Calculated properties

* Li4 S11 Ta4 in C2/m: r²SCAN volume per atom 20 A^3/atom
* Cu1 Hf1 K1 S3 in Cmcm: r²SCAN volume per atom 21 A^3/atom
* Ag1 Cl9 in P1: GGA-PBE volume per atom 34 A^3/atom
* I1 La2 Os2 in P-3m1: r2SCAN+rVV10 volume per atom 30 A^3/atom